Within DFT (PBEsol), Mn_Al at the Σ5 (210)[001] STGB of CsCl-type RuAl (areal solute density 1/1.19 nm⁻²) (remark: not checked against measurements) is found to have a solute segregation energy to the energetically preferred site from a substitutional site in bulk RuAl (negative if bound) of 0.00 eV.